According to PBE0@PBE, the (110) surface of AlN (Fm-3m) (22.9 Å film) has an electron affinity (EA) of 2.68 eV. When AlN (wurtzite, P63mc) is measured, the electron affinity is 1.9 eV (298 K).
According to HSE06@PBE, a CuPt-ordered In2PAs(11-20) slab (t_film = 8.5 Å) has an electron affinity (EA) of 3.79 eV.
According to rSCAN, a zinc-blende gallium phosphide(110) slab (F-43m) (t_film = 7.7 Å) has an electron affinity (EA) of 4.22 eV. In the lab, it shows an electron affinity of 3.45 eV (single crystal, (110) face, cleaved surface, approximate preliminary value, photoemission).
According to DFT-PBEsol, a B3 aluminum arsenide(110) slab (t_film = 6.1 Å) has an electron affinity (EA) of 5.20 eV. Measurements on AlAs (F-43m) find an electron affinity of 3.5 eV (approximate value).
According to revPBE+D3(BJ), a CdZnSe2(11-20) slab (R3m) (t_film = 4.2 Å) has an electron affinity (EA) of 3.40 eV.
At the DFT-PBEsol level, a cuprite-type silver oxide(111) slab (t_film = 10.9 Å) shows an electron affinity (EA) of 4.65 eV.
According to revTPSS, a (110) slab of periclase (magnesium oxide) (t_film = 7.5 Å) has an electron affinity (EA) of 2.54 eV. Experimentally, MgO (Fm-3m) has an electron affinity of 1.2 eV.
According to HSE06@PBE, a two-dimensional crystal of Sn2Ge2SeS7 (remark: doubtful) has an electron affinity (EA) of 5.34 eV.